First-principles data

| crystal | space group | system | theory | remark | isotropic ²⁷Al hyperfine coupling a [MHz] | axial ²⁷Al hyperfine coupling b (A∥ = a + 2b) [MHz] |
|---|---|---|---|---|---|---|
| wurtzite AlN | P63mc | Li on Al's site next to S on N's site, charge 0, spin 1/2, about Cs symmetry, nucleus: Al with 4 N at 1.89 to 1.90 Å, 1.89 Å from the atom with the most spin | PBEsol on HSE06 geometries | the isotropic part lacks core polarization | -18.1 | 0.56 |